Calculated properties

Formula & Space group & System & experiment & Functional & Remark & Result \\
\hline
Cd$_{3}$BeTe$_{4}$ & P-43m & start: r²SCAN & - & GW (G₀W₀@r²SCAN) & - & calculated E$_{g}$ 2.4 eV \\
Zr$_{2}$GaSi & Amm2 & (1 1 0) slab & - & r²SCAN & - & surface energy 1.8 J/m^2 \\
BaO$_{3}$ & Aea2 & (0 1 0) slab & - & r²SCAN & - & ionization potential 4.6 eV \\
Er5Ge3C & P63/mcm & (0001) surface & - & r²SCAN & - & surface energy 1.1 J/m^2 \\
Pb7Ti16O46(CO2) & C2/m & - & - & B3LYP & - & calculated E$_{g}$ (direct) 2.69 eV; calculated E$_{g}$^SOC 2.58 eV; calculated density 5.56 g/cc; E$_{compound}$ − E$_{competing}$ phases 97 meV/atom \\
CaVO$_{2}$ & R-3m & (10-14) slab & - & the study of adsorption in HSE06+D4 (starting from r²SCAN's structures) & - & HSE06-D4 adsorption energy of H$_{2}$O -0.79 eV; HSE06-D4 adsorption energy of NH$_{3}$ -0.74 eV; HSE06+D4 adsorption energy difference (H$_{2}$O minus NH$_{3}$) -0.06 eV \\
Hf4ZrN5 & I4/m & dilute Pt solute & - & r²SCAN & - & solution energy of Pt 2.43 eV; solution energy of Pt at the solubility limit 3.31 eV; misfit volume of Pt 17.6 Å³ \\
CsYZnTe$_{3}$ & Cmcm & (0 1 0) slab & - & HSE06, as a correction to r²SCAN+rVV10 & - & ionization potential from the HSE06 hybrid functional 2.91 eV; hybrid-functional (HSE06) electron affinity at the most stable facet 0.93 eV \\
BaZnBi$_{2}$ & I4/mmm & - & density 7.98 g/cm³ (SrZnBi2 type, single crystal, X-ray density, X-ray diffraction) & GGA-PBEsol & - & calculated density 8.39 g/cc; E$_{compound}$ − E$_{competing}$ phases 16 meV/atom; Fermi-level density of states 0.20 per eV per atom \\
Bi$_{3}$TeO$_{7}$ & C222$_{1}$ & - & - & r²SCAN & - & average volume per atom 15 Å³ per atom \\
full-Heusler Sr$_{2}$AuBi & - & (1 1 1) slab & - & r²SCAN+rVV10 & - & ionization potential 2.9 eV \\
Dy2O3 & Ia-3 & - & density 8.16 g/cm³ & r²SCAN & - & calculated density 8.33 g/cc; E$_{compound}$ − E$_{competing}$ phases -613 meV/atom \\
Nd$_{11}$Ir$_{4}$Tl$_{9}$ & Cmmm & - & - & r²SCAN & 4f moments left out & net spin moment 0.0 μB per atom \\
stannite-type Cu$_{2}$ZnSiTe$_{4}$ & - & interstitial gallium & - & the study of a defect (r²SCAN+rVV10, against HSE06's band edges) & - & ΔH$_{f}$ of the defect at E$_{F}$ = E$_{VBM}$ + E$_{g}$/2 in its most favorable growth limit 2.40 eV; formation energy of the interstitial with the Fermi level at midgap, referenced to the pure element 1.51 eV \\
ScMo$_{2}$Al$_{4}$ & I4/mmm & - & - & r²SCAN & - & average volume per atom 16 Å³ per atom \\
TiRuGe & Ima2 & (2 3 1) slab & - & r²SCAN & - & surface energy 1.9 J/m^2 \\
Ta$_{4}$NiB & P4/nbm & - & - & r²SCAN & - & calculated density 15.08 g/cc; E$_{compound}$ − E$_{competing}$ phases 87 meV/atom; atomization energy per atom 7.46 eV/atom; Fermi-level density of states 0.58 per eV per atom \\
β-HfMo$_{2}$O$_{8}$ & - & (1 1 0) slab & - & r²SCAN & - & adsorption energy of atomic hydrogen on a surface anion -0.22 eV \\
Cu$_{2}$ZnSiSe$_{2}$S$_{2}$ & C2 & - & - & r²SCAN+rVV10 & - & net spin moment 0.0 μB per atom \\
SnGe$_{4}$Te$_{4}$Se & R3m & - & - & HSE06+D3 & - & E$_{form}$ -0.2 eV/atom \\
Sb$_{2}$Te$_{3}$ & C2/m & interstitial fluorine & - & the study of a defect (r²SCAN+rVV10, against HSE06's band edges) & - & ΔH$_{f}$ of the defect at E$_{F}$ = E$_{VBM}$ + E$_{g}$/2 in its most favorable growth limit 0.75 eV; formation energy of the interstitial with the Fermi level at midgap, referenced to the pure element -2.52 eV \\
HoCrO3 & Pnma & - & - & r²SCANh & - & E$_{form}$ -3.3 eV/atom \\
antifluorite K$_{2}$Te & - & - & - & r²SCAN & - & net spin moment 0.0 μB per atom \\
Zr$_{9}$C$_{2}$N$_{4}$ & P-3c1 & - & - & r²SCAN & - & largest atom-resolved magnetic moment 0.02 μ_B; magnetisation μ$_{0M}$ 0.03 T; modulus of the electron spin polarization P(E$_{F}$) 12 % \\